Computed values

compound & symmetry & system & theory & remark & lowest optical phonon frequency at Γ (imaginary shown as negative) [cm-1] \\
\hline
trigonal HfS$_{2}$ & P-3m1, trigonal & at the lattice parameters of HfSe$_{2}$ & r2SCAN+rVV10 & - & 142.2 \\
Ga3AlIn2N6 & P31m & - & PET-OMat-S+D3(BJ) (machine-learned potential) & - & 117.7 \\
cubic double perovskite Sr$_{2}$ZnWO$_{6}$ & - & under 4 GPa & DFT-PBE & - & -147.1 \\
B2NP & P-6m2 & - & rev-vdW-DF2 & - & -207.4 \\
Au2O2Se & I4/mmm & - & MACE-MPA-0 (machine-learned potential) & - & -188.6 \\
ilmenite-type ZnSnO$_{3}$ & - & - & PET-OMat-S (machine-learned potential) & - & 104.7 \\
tetragonal MnFePt$_{6}$ & P4/mmm, tetragonal & - & MACE-MPA-0 (machine-learned potential) & - & 79.19 \\
rhombohedral HgSnGeO & R3m, rhombohedral & - & DFT-PBE & - & -48.14 \\
orthorhombic PtPdNiSi$_{6}$ & Imm2, orthorhombic & - & PET-OMat-S (machine-learned potential) & - & 73.52 \\
trigonal CdZnSSe & P3m1, trigonal & under 4 GPa & DFT-PBE & - & 25.15 \\
L12 FePt$_{3}$ & - & - & SevenNet-0 (machine-learned potential) & not the ground state & 72.10 \\
rhombohedral InGaSSe & R3m, rhombohedral & - & PBE+D3(BJ) & - & 50.98 \\
cubic Sc$_{2}$PtZn & Fm-3m, cubic & - & DFT-PBE & - & 68.20 \\
cubic LiGa & Fd-3m, cubic & at the lattice parameters of LiAl & PBEsol+D3(BJ) & - & 169.6 \\
cubic Mg$_{2}$Sn & Fm-3m, cubic & at the lattice parameters of Mg$_{2}$Pb & DFT-PBE & - & 168.9 \\
monoclinic C$_{2}$GeSi$_{5}$ & Cm, monoclinic & - & DFT-PBE & - & 106.3 \\